Simulation summary

r²SCAN with HSE06 band edges run on Zn2SnSiP4 (space group I-4), interstitial H, in the growth that favours it most finished: defect formation energy at mid-gap = 1.63 eV
r²SCAN with HSE06 band edges run on clinopyroxene CaZnGe2O6 (space group C2/c, monoclinic), V_Ca, optimal growth conditions for forming the defect (remark: further charges may be stable) finished: E_f(q = +2, E_F = E_VBM) = 4.04 eV, E_f(q = 0, E_F = E_VBM) = 5.11 eV, E_f(q = -1, E_F = E_VBM) = 5.36 eV, E_f(q = -2, E_F = E_VBM) = 6.88 eV